Calculated properties

We ran DFT (PBEsol) on Al4PSb3 (space group Pmm2, #25) (-1% biaxial strain in the (001) plane) and found that its hole effective mass (harmonic mean over directions) is 0.314 m0, its strain energy is 1.554 meV/atom and its mean in-plane normal stress in the tension-positive convention is -0.917 GPa.